Simulation summary

With PET-OMat-S (machine-learned potential), we obtain for ordered Pd2Ge0.5Si0.5 in P-6m2, hexagonal a softest optical mode frequency at q = 0 (negative if unstable) of -99.14 cm-1.